First-principles data

ScZrRuPt (F-43m), +1% biaxial strain in the (001) plane by MS2 (remark: doubtful) → elastic strain energy -0.555 meV/atom
LT-zirconium(IV) molybdate, (001) biaxial strain, ε_∥ = +1.6%, ε_⊥ = 0 by GGA-PBEsol → elastic strain energy 3.635 meV/atom, half-trace of the in-plane stress tensor (compression negative) 1.810 GPa
rhombohedral magnesium carbodiimide (R-3m), under uniaxial strain of -3% in the [11-20] direction, other dimensions fixed by r²SCAN → elastic strain energy 5.653 meV/atom, uniaxial stress σ (positive in tension) -5.293 GPa
rhombohedral CdSiF6 (R-3), (10-10) biaxial strain, ε = -2% by GGA-PBEsol → elastic strain energy 2.124 meV/atom, half-trace of the in-plane stress tensor (compression negative) -1.353 GPa
monoclinic Ag2Al2SSe3 (C2), uniaxial strain ε = +2.4% along [100] by GGA-PBEsol → elastic strain energy 1.868 meV/atom, uniaxial stress σ (positive in tension) 1.109 GPa
In4AlAs3Sb2 (R3m), +1.5% biaxial strain in the (0001) plane by MACE-MPA-0 (machine-learned potential) → elastic strain energy 3.930 meV/atom, half-trace of the in-plane stress tensor (compression negative) 1.345 GPa
tetragonal lanthanum orthotantalate (I4_1/a), (001) biaxial strain, ε = +2.4% by GGA-PBEsol → elastic strain energy 12.02 meV/atom, half-trace of the in-plane stress tensor (compression negative) 5.549 GPa
dolomite CaMgC2O6 (R-3), +1% uniaxial strain along [0001] by vdW-DF3-opt1 → elastic strain energy 0.229 meV/atom, uniaxial stress σ (positive in tension) 0.849 GPa
trigonal In2GaN3 (P-3m1), (0001) biaxial strain, ε = -1% by GFN1-xTB (tight binding) → elastic strain energy 1.612 meV/atom, half-trace of the in-plane stress tensor (compression negative) -2.076 GPa
rutile HfO2 (P42/mnm), +2% biaxial strain in the (001) plane, other dimensions held by GGA-PBEsol → elastic strain energy 13.50 meV/atom, half-trace of the in-plane stress tensor (compression negative) 8.758 GPa
monoclinic Hg2Cd2Se3Te (Pm), (100) biaxial strain, ε_∥ = +1.5%, ε_⊥ = 0 by PET-OMAD-S+D3(BJ) (machine-learned potential) → elastic strain energy 4.488 meV/atom, half-trace of the in-plane stress tensor (compression negative) 1.615 GPa
rhombohedral MgZn2In2O6 (R3m), (11-20) biaxial strain, ε = +1% by GGA-PBEsol → elastic strain energy 1.390 meV/atom, half-trace of the in-plane stress tensor (compression negative) 1.761 GPa
KAgC2 (P4/mmm), -2.25% biaxial strain in the (110) plane, other dimensions held by r²SCAN → elastic strain energy 13.97 meV/atom, half-trace of the in-plane stress tensor (compression negative) -4.449 GPa
trigonal CaSn2 (P-3m1), under uniaxial strain of +4.5% in the [11-20] direction, other dimensions fixed by LDA (remark: doubtful) → elastic strain energy 12.62 meV/atom
rhombohedral Ba3Lu4O9 (R3), strained +1.5% in shear between [1-100] and [0001] by GGA-PBEsol → elastic strain energy 0.475 meV/atom, tangential stress 0.632 GPa
zinc-blende ZnTe, strained +3% in shear between [001] and [110] by GGA-PBEsol → elastic strain energy 2.531 meV/atom, tangential stress 0.968 GPa
zinc-blende Si0.5Ge0.5, uniaxial strain ε = +1% along [110] by GGA-PBEsol → elastic strain energy 0.925 meV/atom, uniaxial stress σ (positive in tension) 1.398 GPa
Ga5N3As2 (R3m), +2% biaxial strain in the (10-10) plane by r2SCAN+D3(BJ)-ATM → elastic strain energy 8.729 meV/atom, half-trace of the in-plane stress tensor (compression negative) 4.531 GPa
monoclinic Sb2SSeTe (P2_1/m), (010) biaxial strain, ε = +3% by MACE-MPA-0+D3(BJ) (machine-learned potential) → elastic strain energy 8.024 meV/atom, half-trace of the in-plane stress tensor (compression negative) 1.382 GPa
vacancy-ordered double perovskite rubidium hexachlorostannate(IV) (Fm-3m), uniaxial strain ε = +1% along [001] by GGA-PBEsol → elastic strain energy 0.120 meV/atom, uniaxial stress σ (positive in tension) 0.135 GPa
trigonal Cs3NaMoWO8 (P3m1), (0001) biaxial strain, ε = -0.5% by GGA-PBEsol → elastic strain energy 0.196 meV/atom, half-trace of the in-plane stress tensor (compression negative) -0.314 GPa
In4BAs2PSb2 (Cm), -1.6% biaxial strain in the (001) plane by r²SCAN → elastic strain energy 4.749 meV/atom, half-trace of the in-plane stress tensor (compression negative) -1.803 GPa
trigonal HgZn3Se2Te2 (P3m1), uniaxial strain ε = +3% along [11-20] by Stillinger-Weber (force field) → elastic strain energy 4.557 meV/atom, uniaxial stress σ (positive in tension) 1.802 GPa
Gd3GaO (Pm-3m), -1.2% uniaxial strain along [001] by MACE-MPA-0 (machine-learned potential) (remark: not the ground state) → elastic strain energy 1.281 meV/atom, uniaxial stress σ (positive in tension) -1.566 GPa
tetragonal ordered CdSe0.5Te0.5 (P-4m2), uniaxial strain ε = -2.25% along [001] by GGA-PBEsol → elastic strain energy 1.166 meV/atom, uniaxial stress σ (positive in tension) -0.511 GPa
wurtzite CdSe (P63mc), -2.25% uniaxial strain along [11-20] by SOGGA → elastic strain energy 1.976 meV/atom, uniaxial stress σ (positive in tension) -0.946 GPa
trigonal NbGaF6 (P312), (0001) biaxial strain, ε_∥ = +1.6%, ε_⊥ = 0 by r²SCAN (remark: doubtful: it relaxed to a cell whose proportions differ from the given one's by over 8%) → elastic strain energy 0.514 meV/atom, half-trace of the in-plane stress tensor (compression negative) 0.273 GPa
RbLiGeF6 (P312), +1.2% shear strain between [0001] and [1-100] by PET-MAD-S 1.6 (machine-learned potential) → elastic strain energy 0.114 meV/atom, tangential stress 0.196 GPa
trigonal InGaSTe (P-3m1), (0001) biaxial strain, ε_∥ = -1.5%, ε_⊥ = 0 by PBEsol+D3 → elastic strain energy 4.177 meV/atom, half-trace of the in-plane stress tensor (compression negative) -1.531 GPa
CdSb2 (I4122), +1.5% biaxial strain in the (110) plane, other dimensions held by MACE-MPA-0 (machine-learned potential) → elastic strain energy 3.072 meV/atom, half-trace of the in-plane stress tensor (compression negative) 0.921 GPa
monoclinic MgSbO2F (P2_1/m), uniaxial strain ε = +1% along [001] by r2SCAN+rVV10+SOC → elastic strain energy 0.361 meV/atom, uniaxial stress σ (positive in tension) 0.892 GPa
orthorhombic ordered Cs0.25K0.75Cl (Cmmm), (010) biaxial strain, ε = +4.5% by r2SCAN+D4 → elastic strain energy 16.58 meV/atom, half-trace of the in-plane stress tensor (compression negative) 1.522 GPa